We ran r2SCAN0 on C12H36Cl12O6S6Tc3 in P-1 (at 3 GPa) and found that its magnetic moment is 0.12 μB per atom.
We ran r2SCANh on TmCsS₂ in #166 ((0001) in-plane biaxial strain of -1%) and found that its magnetic moment is 0.50 μB per atom.
When SmSF in #129 is calculated with HSEsol, the magnetic moment is 1.67 μB per atom.
We ran r2SCAN-L on GaCoCrRu in #216 and found that its magnetic moment is 0.52 μB per atom.
When sodium hexafluoroiridate(IV) in #162 (under biaxial strain of +1% in the (0001) plane, other dimensions fixed) is calculated with r2SCAN+rVV10, the magnetic moment is 0.11 μB per atom.
When epsilon-tricobalt nitride ((10-10) in-plane biaxial strain of +0.8%) is calculated with GGA-PBEsol, the magnetic moment is 0.63 μB per atom.
When CrTaTi₄Si₄ in #156 is calculated with r²SCAN, the magnetic moment is 0.35 μB per atom.
We ran GGA-PBEsol on AuNi2VS4 in P-42m (on the lattice of AgNi2VS4) and found that its magnetic moment is 0.17 μB per atom.
When Ni₁₂Pt₃Fe in #123 (at 6 gigapascals) is calculated with GGA-PBEsol, the magnetic moment is 0.71 μB per atom.
When L21 Co₂MnGe ((001) in-plane biaxial strain of +1.6%) is calculated with r²SCAN, the magnetic moment is 1.26 μB per atom. Measurements on unstrained Co2MnGe (Fm-3m) find a saturation moment per atom of 1.27 μB (magnetisation measurement).
We ran HSE06 on CrBiF₆ in #148 and found that its magnetic moment is 0.38 μB per atom.
We ran r2SCAN+rVV10 on NbMn₂NiO₆ in #1 and found that its magnetic moment is 0.10 μB per atom.
When VIn₂F₆ in #12 (magnetic moments reversed on every other (001) plane) is calculated with HSE06, the magnetic moment is 0.00 μB per atom.
We ran GGA-PBEsol on Ir₃Co₃Sc₂B₄ in #191 (+3.38% shear, axes [1-100] and [0001]) and found that its magnetic moment is 0.00 μB per atom.
When Pd₅Co₃ in #123 (under biaxial strain of +3% in the (001) plane, other dimensions fixed) is calculated with HSE06, the magnetic moment is 1.03 μB per atom.
We ran GGA-PBEsol on Pd₄Pt₃Fe₄Mn in #47 (+4.5% shear, axes [100] and [010]) (remark: not the ground state) and found that its magnetic moment is 1.50 μB per atom.
When MnNi7 in I4/mmm is calculated with r²SCAN, the magnetic moment is 1.03 μB per atom.
We ran optB88-vdW on PbNiF₆ in #148 and found that its magnetic moment is 0.25 μB per atom.
We ran r²SCAN on Fe₃CrV₈ in #12 (lattice fixed to that of V₈CrW₃) (remark: doubtful: the cells may be in different spin or electronic states, so their differences needn't come from the stated change) and found that its magnetic moment is 0.12 μB per atom.
When Fe4CoPb2 in R-3m is calculated with GGA-PBEsol, the magnetic moment is 1.49 μB per atom.
When AgMnS2 in R3m is calculated with SCAN (remark: doubtful: the result may owe much to the strain of another method's geometry), the magnetic moment is 0.51 μB per atom.
When UO₂Br in #63 (ε_[100] = +1.6%, uniaxial) is calculated with r2SCAN+D3(BJ), the magnetic moment is 0.25 μB per atom.
When ZnFe2Se4 in C2/m is calculated with GGA-PBEsol, the magnetic moment is 0.28 μB per atom.
When Sn₂Cr in #180 is calculated with GGA-PBEsol, the magnetic moment is 0.81 μB per atom.
When Cr2OSBr2 in Pmmn (at 1.5 GPa) is calculated with rVV10, the magnetic moment is 1.00 μB per atom.
When Sc3RuCo2Ga3 in P-62m is calculated with r²SCAN (remark: doubtful), the magnetic moment is 0.16 μB per atom.
When PdCo₂SiO₄ in #42 ((001) in-plane biaxial strain of +3%) is calculated with HSE06, the magnetic moment is 0.75 μB per atom.
We ran HSE06 on Co₂BiF₉ in #150 and found that its magnetic moment is 0.67 μB per atom.
We ran LDA on Fe10AlGa5 in Immm and found that its magnetic moment is 1.17 μB per atom.
When MoSrF₆ in #12 is calculated with v2-sregTM, the magnetic moment is 0.25 μB per atom.
When CoTiY₂Si₂ in #115 is calculated with GGA-PBEsol, the magnetic moment is 0.15 μB per atom.
When CuAgCo₂ in #119 is calculated with r²SCAN, the magnetic moment is 0.92 μB per atom.